DFT-PBEsol gives the neutral point defect V_Cr in Ta₂CrB₆ (space group P6/mmm) (supercell of 36 atoms) a N(E) within ~0.4 eV of EF of 0.353 states/eV per atom and a spin polarization near EF of 12.47 %.

HSEsol predicts that PdNi₄Cu₄ (space group I4/mmm) has a calculated band gap of 0.00 eV.

PBEsol+DMFT gives the (110) surface plane of V₂CrCo (space group P4/mmm) (4.1 Å thick film) a calculated band gap of 0.00 eV.

PET-OMat-S (machine-learned potential) gives Co₂PdPt (space group P1̄) a bulk elastic modulus of 181 GPa.

DFT-HSE06 predicts that the (110) surface of Rh5Pt3 (space group P4/mmm) (5.7 Å film) (remark: doubtful: it includes the strain energy of another functional's geometry) has a γ_surf of 2.34 J m⁻².

TASK predicts that Sc₂C₃N₆ (space group R32) has a calculated band gap of 3.82 eV.

DFT-PBEsol predicts that the (0001) surface plane of Ca₂Pd₆Sn (space group P3̄m1) (6.0 Å thick film) has a N(E) within ~0.2 eV of EF of 0.285 states/eV per atom.

DFT (LDA) gives the point defect Bi_Se (site 2 of 3) in monoclinic As₂Se₃ (space group P2₁/c) (sublattice concentration 1/24) a calculated highest occupied to lowest unoccupied eigenvalue gap of 0.064 eV.

TM predicts that the point defect Bi_Sn in VSnO₂ (space group R3̄m) (sublattice concentration 1/7) (remark: doubtful: it includes the strain energy of another functional's geometry) has a ΔE_sub of 0.85 eV.

DFT-HSE06 gives the (101̄0) surface plane of BaNi₃ (space group P6₃/mmc) (10.6 Å thick film) (remark: doubtful: it includes the strain energy of another functional's geometry) a γ_surf of 1.30 J m⁻².

BEEF-vdW predicts that the (101̄0) surface plane of ScRu₃Sn₂ (space group P3̄m1) (7.8 Å thick film) (remark: doubtful: it includes the strain energy of another functional's geometry) has a γ_surf of 1.94 J m⁻².

DFT-HSE06 predicts that the (010) surface plane of In₄NP₂As (space group Cm) (10.1 Å thick film) has a calculated minimum vertical band gap of 1.156 eV.

r2SCAN+SOC gives Sb substituting for Mo (site 3 of 4) in TiMo7N8 (space group P-6m2) (4.76% Sb) a N(E) within ~0.4 eV of EF of 0.383 states/eV per atom.

DFT-HSE06 gives Si2CGe (space group C2/m) a calculated band gap of 0.00 eV.

r2SCAN+D3(BJ) gives Sc₇AlN₈ (space group R3̄m) a ⟨ε∞⟩ of 9.480 and a polarization-averaged long-wavelength refractive index of 3.079.

DFT-PBEsol predicts that the (110) surface plane of TaAu₅ (space group P4/mmm) (6.2 Å thick film) has a γ_surf of 1.51 J m⁻².